First-principles data

* reaction Ru(Me-amd)2* + O* → Ru(CH3NC(CH3)NCH2)(Me-amd)* + OH* on Ru(0001), Me-amd: N,N'-dimethylacetamidinate: harmonic transition-state theory on optB88-vdW//rev-vdW-DF2 (remark: the same calculation in rev-vdW-DF2 missed its lab check on barriers) log10 of the forward rate constant in s⁻¹ at 200 °C, per site at unit coverages -2.3, log10 of the forward rate constant in s⁻¹ at 300 °C, per site at unit coverages 0.4, log10 of the forward rate constant in s⁻¹ at 400 °C, per site at unit coverages 2.2, 300 °C reverse rate constant per site at unit coverages, log10(k/s⁻¹) 2.8
* the reaction HN(CH3)2* → N(CH3)2* + H* on Ir(111): harmonic transition-state theory on r2SCAN+rVV10//rev-vdW-DF2 (remark: the same calculation in rev-vdW-DF2 missed its lab check on barriers) base-10 logarithm of the forward reaction rate constant in s⁻¹ at 200 °C 2.9, base-10 logarithm of the forward reaction rate constant in s⁻¹ at 300 °C 4.8, base-10 logarithm of the forward reaction rate constant in s⁻¹ at 400 °C 6.0, 300 °C reverse rate constant per site at unit coverages, log10(k/s⁻¹) 5.8, log10 of the fraction of gas-phase collisions with the surface that lead to reaction at 300 °C 0.0
* reaction Rh(EtCp)* + O* → Rh(cyclo[C(CHCH3)CHCHCHCH])* + OH* on Rh(111): harmonic transition-state theory on r2SCAN+rVV10//rev-vdW-DF2 (remark: the same calculation in rev-vdW-DF2 missed its lab check on barriers; the barrier may be too low, as DFT didn't follow the whole path; the slab's lower magnetic state isn't used) log10 of the forward rate constant in s⁻¹ at 200 °C, per site at unit coverages 2.3, log10 of the forward rate constant in s⁻¹ at 300 °C, per site at unit coverages 4.2, log10 of the forward rate constant in s⁻¹ at 400 °C, per site at unit coverages 5.5, 300 °C reverse rate constant per site at unit coverages, log10(k/s⁻¹) 2.8
* COH(ads) → OH(ads) + C(ads) on Mo(111): harmonic transition-state theory on RPBE//rev-vdW-DF2 base-10 logarithm of the forward reaction rate constant in s⁻¹ at 200 °C 10.3, base-10 logarithm of the forward reaction rate constant in s⁻¹ at 300 °C 10.8, base-10 logarithm of the forward reaction rate constant in s⁻¹ at 400 °C 11.2, 300 °C reverse rate constant per site at unit coverages, log10(k/s⁻¹) -0.5
* the reaction TiBr4* + AlCl3* → AlBrCl3* + TiBr3* on Al-terminated Al3Ti(110): harmonic transition-state theory on rev-vdW-DF2 (remark: this method missed its lab check on barriers; the program warned about an electronic state; close to its periodic image, so may depend on the cell's size) log10 of the forward rate constant in s⁻¹ at 200 °C, per site at unit coverages 2.6, log10 of the forward rate constant in s⁻¹ at 300 °C, per site at unit coverages 4.4, log10 of the forward rate constant in s⁻¹ at 400 °C, per site at unit coverages 5.7, 300 °C reverse rate constant per site at unit coverages, log10(k/s⁻¹) 11.9
* the reaction Ta(CH3O)2N* → Ta(CH3O)N* + CH3O* on N-terminated ε-TaN(10-11): harmonic transition-state theory on r2SCAN+rVV10//rev-vdW-DF2 (remark: the same calculation in rev-vdW-DF2 missed its lab check on barriers; an earlier saddle may be higher) base-10 logarithm of the forward reaction rate constant in s⁻¹ at 200 °C 2.9, base-10 logarithm of the forward reaction rate constant in s⁻¹ at 300 °C 4.8, base-10 logarithm of the forward reaction rate constant in s⁻¹ at 400 °C 6.1, 300 °C reverse rate constant per site at unit coverages, log10(k/s⁻¹) 5.7
* reaction Al(C2H5)2(Cp)* → Al(C2H5)(Cp)* + C2H5* on Al-terminated θ-CuAl2(001): harmonic transition-state theory on r2SCAN+rVV10//rev-vdW-DF2 (remark: the same calculation in rev-vdW-DF2 missed its lab check on barriers) base-10 logarithm of the forward reaction rate constant in s⁻¹ at 200 °C 9.8, base-10 logarithm of the forward reaction rate constant in s⁻¹ at 300 °C 10.3, base-10 logarithm of the forward reaction rate constant in s⁻¹ at 400 °C 10.7, log10 of the fraction of gas-phase collisions with the surface that lead to reaction at 300 °C 0.0
* dissociation step CH3NH2(a) → CH3(a) + NH2(a) on the Si-terminated C49-TiSi2(021) slab (bulk cell with a < c < b): harmonic transition-state theory on rev-vdW-DF2 (remark: this method missed its lab check on barriers) base-10 logarithm of the forward reaction rate constant in s⁻¹ at 200 °C -0.2, base-10 logarithm of the forward reaction rate constant in s⁻¹ at 300 °C 2.3, base-10 logarithm of the forward reaction rate constant in s⁻¹ at 400 °C 4.1, 300 °C reverse rate constant per site at unit coverages, log10(k/s⁻¹) -12.5, log10 of the fraction of gas-phase collisions with the surface that lead to reaction at 300 °C -6.0
* the reaction Pt(MeCp)(CH3)* → Pt(CH3)* + (MeCp)* on Pt(111): harmonic transition-state theory on r2SCAN+rVV10//rev-vdW-DF2 (remark: the same calculation in rev-vdW-DF2 missed its lab check on barriers) base-10 logarithm of the forward reaction rate constant in s⁻¹ at 200 °C 8.2, base-10 logarithm of the forward reaction rate constant in s⁻¹ at 300 °C 9.1, base-10 logarithm of the forward reaction rate constant in s⁻¹ at 400 °C 9.8, 300 °C reverse rate constant per site at unit coverages, log10(k/s⁻¹) 6.9
* the reaction Rh(CH3)(PF3)2* → Rh(PF3)2* + CH3* on Al/Rh-terminated RhAl(110): harmonic transition-state theory on r2SCAN+rVV10//rev-vdW-DF2 (remark: the same calculation in rev-vdW-DF2 missed its lab check on barriers) base-10 logarithm of the forward reaction rate constant in s⁻¹ at 200 °C 12.0, base-10 logarithm of the forward reaction rate constant in s⁻¹ at 300 °C 12.1, base-10 logarithm of the forward reaction rate constant in s⁻¹ at 400 °C 12.2, 300 °C reverse rate constant per site at unit coverages, log10(k/s⁻¹) 5.8